Computed values

individual Au adatom at the Ag(111) B-step with triangular microfacets by DFT (PBEsol) (remark: the same calculation in r2SCAN+rVV10 missed its lab check on metal adatoms) -> adatom adsorption energy at the lower step edge, referenced to the isolated atom (negative if bound) -3.617 eV
individual Fe adatom at the Cu(111) B-step with triangular microfacets by r²SCAN+rVV10 (remark: this method missed its lab check on metal adatoms) -> adatom adsorption energy at the lower step edge, referenced to the isolated atom (negative if bound) -3.832 eV
individual Zr adatom at the Ti(0001) B-step with triangular microfacets by RPBE (remark: the same calculation in r2SCAN+rVV10 missed its lab check on metal adatoms) -> adatom adsorption energy at the lower step edge, referenced to the isolated atom (negative if bound) -5.687 eV
individual Zr adatom at the Rh(111) B-step with triangular microfacets by r²SCAN+rVV10 (remark: this method missed its lab check on metal adatoms; the slab's magnetism may be an artefact) -> adatom adsorption energy at the lower step edge, referenced to the isolated atom (negative if bound) -8.306 eV
single V adatom at a close-packed step on V(110) by RPBE (remark: the same calculation in r2SCAN+rVV10 missed its lab check on metal adatoms; the program warned about an electronic state; functionals disagree on its spin) -> adatom adsorption energy at the lower step edge, referenced to the isolated atom (negative if bound) -4.649 eV
isolated Zr adatom at a close-packed step edge of Al(100) by RPBE (remark: the same calculation in r2SCAN+rVV10 missed its lab check on metal adatoms; the adatom is metastable, as it's lower once it enters or rearranges the surface) -> adatom adsorption energy at the lower step edge, referenced to the isolated atom (negative if bound) -4.891 eV
lone Au adatom at a square-microfaceted A step on Hf(0001) by r²SCAN+rVV10 (remark: this method missed its lab check on metal adatoms; the program warned about an electronic state; the slab's magnetism may be an artefact) -> adatom adsorption energy at the lower step edge, referenced to the isolated atom (negative if bound) -5.400 eV
lone Ni adatom at a square-microfaceted A step on Pt(111) by r²SCAN+rVV10 (remark: this method missed its lab check on metal adatoms; the slab's magnetism may be an artefact) -> adatom adsorption energy at the lower step edge, referenced to the isolated atom (negative if bound) -4.953 eV
isolated Ti adatom at a close-packed step edge of Au(100) by RPBE (remark: the same calculation in r2SCAN+rVV10 missed its lab check on metal adatoms; a lower site may have been missed; the adatom is metastable, as it's lower once it enters or rearranges the surface) -> adatom adsorption energy at the lower step edge, referenced to the isolated atom (negative if bound) -4.267 eV
lone Ti adatom at a square-microfaceted A step on Pd(111) by r²SCAN+rVV10 (remark: this method missed its lab check on metal adatoms; the adatom is metastable, as it's lower once it enters or rearranges the surface; the slab's magnetism may be an artefact) -> adatom adsorption energy at the lower step edge, referenced to the isolated atom (negative if bound) -6.946 eV
lone Nb adatom at a square-microfaceted A step on Ru(0001) by RPBE (remark: the same calculation in r2SCAN+rVV10 missed its lab check on metal adatoms) -> adatom adsorption energy at the lower step edge, referenced to the isolated atom (negative if bound) -7.155 eV
lone Pt adatom at a square-microfaceted A step on Ir(111) by DFT (PBEsol) (remark: the same calculation in r2SCAN+rVV10 missed its lab check on metal adatoms) -> adatom adsorption energy at the lower step edge, referenced to the isolated atom (negative if bound) -6.727 eV
lone Mn adatom at a square-microfaceted A step on Zn(0001) by RPBE (remark: the same calculation in r2SCAN+rVV10 missed its lab check on metal adatoms; the adatom is metastable, as it's lower once it enters or rearranges the surface) -> adatom adsorption energy at the lower step edge, referenced to the isolated atom (negative if bound) -2.122 eV